Simulation summary

rhombohedral ordered Mg0.5Zn0.5ZrPt2 (No. 166) by r2SCAN meta-GGA => density 12.91 g/cm³, mean distance to the nearest neighbour 2.787 Å, lattice constant a 4.577 Å, lattice constant c 22.39 Å, mean distance from the Zr site to its 8 nearest neighbours 2.802 Å